First-principles data

[r2SCAN meta-GGA] MnCoNi₃Pt₄ intermetallic in Cm, monoclinic: largest atom-resolved magnetic moment = 3.79 Bohr magnetons, spontaneous magnetization = 0.92 T, magnitude of the spin polarization at the Fermi level = 48 %, energy of the lowest non-ferromagnetic order relative to the ferromagnetic state = 18 meV per magnetic atom
[r²SCAN+rVV10] K8Sr8PbSn7HCl38F in P1: ΔEf = -2.13 eV atom⁻¹